With rev-vdW-DF2//r2SCAN+rVV10, we obtain for the reaction Hf* + 4 F* + 3 CH3OH(g) → HfF(OCH3)3(g) + 3 HF(g) at the added Hf atom (originally bonded to 6 F) on HfF4(100) with one added HfF4 unit (1.52 nm² cell) (remark: r2SCAN+rVV10 missed its lab check on which materials etch) an overall reaction energy per removed atom of 2.62 eV.

Calculations on the reaction Cd* + 2 F* + 2 HCl(g) → Cd vacancy + CdCl2(g) + 2 HF(g) at a top Cd atom (originally bonded to 7 F) on CdF2(111) (1.50 nm² cell) with rev-vdW-DF2//r2SCAN+rVV10 (remark: r2SCAN+rVV10 missed its lab check on which materials etch) yield an overall reaction energy per removed atom of 2.23 eV.

Calculations on the reaction Hf* + 4 F* + NH3(g) → Hf vacancy + HfF4(NH3)(g) at a top Hf atom (originally bonded to 6 F; already out on the surface, 6.3 Å from its lattice site) on F-terminated m-HfO2(-111) (18.3 F nm⁻²) (1.31 nm² cell of a rebuilt version of the surface) with r2SCAN+rVV10 (remark: not checked against measurements; the surface has many rebuilt forms, and lower ones may exist; the surface is metastable, as it has a lower form) yield an overall reaction energy per removed atom of 1.47 eV.

With rev-vdW-DF2//r2SCAN+rVV10, we obtain for the etch reaction GaF3(s) + pyridine(g) → GaF3(py)(g) (py = pyridine) of crystalline GaF3 (space group R-3c) (remark: only r2SCAN+rVV10 has a lab check's verdict) an overall reaction energy per removed atom of 0.54 eV.

With RPBE//r2SCAN+rVV10, we obtain for the etch reaction LiF(s) + Htfac(g) → Li(tfac)(g) + HF(g) (tfac = trifluoroacetylacetonate) of bulk LiF (space group Fm-3m) (remark: only r2SCAN+rVV10 has a lab check's verdict) an overall reaction energy per removed atom of 1.53 eV.

Calculations on the reaction Ti* + 4 F* + 3 H(Me2amd)(g) → Ti vacancy + TiF(Me2amd)3(g) + 3 HF(g) (Me2amd = N,N'-dimethylacetamidinate) at a top Ti atom (originally bonded to 4 O and 2 F) on fluorinated anatase TiO2(101) carrying 10.3 F/nm² (simulation cell with a 1.16 nm² cross-section parallel to the surface) with HSE06-D3(BJ)//r2SCAN+rVV10 (remark: r2SCAN+rVV10 missed its lab check on which materials etch) yield an overall reaction energy per removed atom of 5.36 eV.

Calculations on the etch reaction MgCl2(s) + 2 SMe2(g) → MgCl2(SMe2)2(g) of crystalline MgCl2 (space group R-3m) with rev-vdW-DF2//r2SCAN+rVV10 (remark: only r2SCAN+rVV10 has a lab check's verdict) yield an overall reaction energy per removed atom of 0.65 eV.

With rev-vdW-DF2//r2SCAN+rVV10, we obtain for the etch reaction PdCl2(s) + 2 HBr(g) → PdBr2(g) + 2 HCl(g) of crystalline PdCl2 (space group Pnnm) (remark: only r2SCAN+rVV10 has a lab check's verdict; another spin state is close in energy) an overall reaction energy per removed atom of 2.10 eV.